Simulation summary

Compound	Symmetry	Case	Theory	Remark	Result	measured
monoclinic Lu<sub>2</sub>AlNbO<sub>7</sub>	Cm, monoclinic	neutral V<sub>Lu</sub> center, supercell of 33 atoms	r2SCAN	-	theoretical largest spacing between adjacent energy levels near the Fermi level 3.206 eV; theoretical E<sub>LUMO</sub> − E<sub>HOMO</sub> 0.442 eV	-
monoclinic BaLaNiBiO<sub>6</sub>	Cm, monoclinic	neutral V<sub>O</sub> center (site 3 of 4), supercell of 30 atoms	HISS	-	theoretical largest spacing between adjacent energy levels near the Fermi level 1.589 eV; theoretical E<sub>LUMO</sub> − E<sub>HOMO</sub> 1.589 eV; largest on-site spin moment 1.740 Bohr magnetons	-
orthorhombic Cs<sub>2</sub>TlSb	Imm2, orthorhombic	-	HSE06	doubtful	theoretical largest spacing between adjacent energy levels near the Fermi level 0.523 eV; theoretical E<sub>LUMO</sub> − E<sub>HOMO</sub> 0.523 eV	-
orthorhombic InGaBP<sub>3</sub>	Imm2, orthorhombic	-	TPSSh	-	theoretical largest spacing between adjacent energy levels near the Fermi level 1.055 eV; theoretical E<sub>LUMO</sub> − E<sub>HOMO</sub> 1.055 eV	-
Be2CdHgTe4	I-4	-	MVS	-	theoretical largest spacing between adjacent energy levels near the Fermi level 2.394 eV; theoretical E<sub>LUMO</sub> − E<sub>HOMO</sub> 2.394 eV	-
monoclinic CsNbP<sub>2</sub>O<sub>8</sub>	C2/m, monoclinic	F<sub>O</sub> center (site 1 of 3), 1 of 24 replaced	HSE06	-	theoretical largest spacing between adjacent energy levels near the Fermi level 3.574 eV; theoretical E<sub>LUMO</sub> − E<sub>HOMO</sub> 0.194 eV; net magnetic moment of the simulation cell (spin only) 1 Bohr magnetons; largest on-site spin moment 0.319 Bohr magnetons	-
monoclinic Mg<sub>3</sub>Cd<sub>2</sub>Zn<sub>3</sub>Se<sub>8</sub>	Pm, monoclinic	Hg<sub>Zn</sub> center (site 2 of 3), 1 of 6 replaced	r2SCAN	-	theoretical largest spacing between adjacent energy levels near the Fermi level 1.603 eV; theoretical E<sub>LUMO</sub> − E<sub>HOMO</sub> 1.603 eV	-
triclinic Mg<sub>4</sub>Si<sub>4</sub>SeO<sub>11</sub>	P1, triclinic	middle one of the dopant pairs	PBEsol	doubtful: the cells may differ in a second way, such as a distortion that only some of them made, so their differences needn't come from the stated change	theoretical largest spacing between adjacent energy levels near the Fermi level 2.636 eV	-
rock-salt barium monoxide	-	Zr<sub>Ba</sub> center, 1 of 16 replaced	HSE06	-	theoretical largest spacing between adjacent energy levels near the Fermi level 3.129 eV; theoretical E<sub>LUMO</sub> − E<sub>HOMO</sub> 0.000 eV	undoped BaO (NaCl structure, Fm-3m): band gap 3.98 eV (2 K, direct, at X)
orthorhombic SnSi<sub>5</sub>C<sub>6</sub>	Pmm2, orthorhombic	-	r²SCAN-L	-	theoretical largest spacing between adjacent energy levels near the Fermi level 1.107 eV; theoretical E<sub>LUMO</sub> − E<sub>HOMO</sub> 1.107 eV	-
stannite Cu<sub>2</sub>CdGeTe<sub>4</sub>	-	Sr<sub>Cd</sub> center, 1 of 4 replaced	HSE06	-	theoretical largest spacing between adjacent energy levels near the Fermi level 0.784 eV; theoretical E<sub>LUMO</sub> − E<sub>HOMO</sub> 0.784 eV	-
monoclinic YTl<sub>2</sub>BiS<sub>4</sub>	P2/m, monoclinic	-	mBEEF	-	theoretical largest spacing between adjacent energy levels near the Fermi level 1.302 eV; theoretical E<sub>LUMO</sub> − E<sub>HOMO</sub> 1.302 eV	-
monoclinic Mg<sub>2</sub>Zn<sub>3</sub>S<sub>4</sub>Se	Cm, monoclinic	neutral V<sub>S</sub> center (site 4 of 4), supercell of 30 atoms	LDA	-	theoretical largest spacing between adjacent energy levels near the Fermi level 1.705 eV; theoretical E<sub>LUMO</sub> − E<sub>HOMO</sub> 1.705 eV	-
monoclinic SrTiF<sub>5</sub>	C2/c, monoclinic	neutral F<sub>i</sub> center, supercell of 28 atoms	PBEsol	-	theoretical largest spacing between adjacent energy levels near the Fermi level 4.727 eV; theoretical E<sub>LUMO</sub> − E<sub>HOMO</sub> 0.044 eV	-
rhombohedral Mg<sub>2</sub>CrAl<sub>3</sub>S<sub>8</sub>	R-3m, rhombohedral	neutral Mg<sub>Al</sub> center, supercell of 28 atoms	r2SCAN	-	theoretical largest spacing between adjacent energy levels near the Fermi level 1.434 eV; theoretical E<sub>LUMO</sub> − E<sub>HOMO</sub> 0.000 eV	-
triclinic Mg<sub>4</sub>Al<sub>8</sub>Ti<sub>4</sub>SO<sub>23</sub>	P1, triclinic	-	MN15	-	theoretical largest spacing between adjacent energy levels near the Fermi level 5.736 eV; theoretical E<sub>LUMO</sub> − E<sub>HOMO</sub> 5.736 eV	-
rhombohedral Ba<sub>3</sub>W<sub>2</sub>O<sub>9</sub>	R-3m, rhombohedral	-	r²SCANh	-	theoretical largest spacing between adjacent energy levels near the Fermi level 3.944 eV; theoretical E<sub>LUMO</sub> − E<sub>HOMO</sub> 3.944 eV	-
rhombohedral Li<sub>4</sub>ZnN<sub>2</sub>	R-3m, rhombohedral	neutral O<sub>i</sub> center, supercell of 28 atoms	DD-PBE0	-	theoretical largest spacing between adjacent energy levels near the Fermi level 2.221 eV; theoretical E<sub>LUMO</sub> − E<sub>HOMO</sub> 2.221 eV	-
La2Y2Sc2O9	Cm	neutral Y-on-La antisite (site 1 of 2), 30-atom cell	MVS	-	theoretical largest spacing between adjacent energy levels near the Fermi level 4.415 eV; theoretical E<sub>LUMO</sub> − E<sub>HOMO</sub> 4.415 eV	-
monoclinic Al<sub>6</sub>PAs<sub>5</sub>	Cm, monoclinic	neutral V<sub>Al</sub> center (site 3 of 4), supercell of 36 atoms	PBEsol	doubtful	theoretical largest spacing between adjacent energy levels near the Fermi level 1.138 eV	-
rhombohedral Sr<sub>3</sub>Gd<sub>4</sub>O<sub>9</sub>	R3, rhombohedral	-	PBEsol	-	theoretical largest spacing between adjacent energy levels near the Fermi level 2.405 eV; theoretical E<sub>LUMO</sub> − E<sub>HOMO</sub> 2.405 eV	-
AgCd2GaSe4	Pm	Ge substituting for Ga, 1 in 4	vdW-DF3-opt1	-	theoretical largest spacing between adjacent energy levels near the Fermi level 0.378 eV; theoretical E<sub>LUMO</sub> − E<sub>HOMO</sub> 0.000 eV	undoped AgCd2GaSe4 (phase not stated): band gap 1.7 eV (293 K, approximate value)
MgGa11B3N3P12	Cm	-	r²SCAN+D4	-	theoretical largest spacing between adjacent energy levels near the Fermi level 1.173 eV; theoretical E<sub>LUMO</sub> − E<sub>HOMO</sub> 0.000 eV	-
tetragonal K<sub>3</sub>CrO<sub>8</sub>	I-42m, tetragonal	neutral O<sub>i</sub> center, supercell of 24 atoms	M06-SX	-	theoretical largest spacing between adjacent energy levels near the Fermi level 3.539 eV; theoretical E<sub>LUMO</sub> − E<sub>HOMO</sub> 3.539 eV; net magnetic moment of the simulation cell (spin only) 2 Bohr magnetons; largest on-site spin moment 1.633 Bohr magnetons	-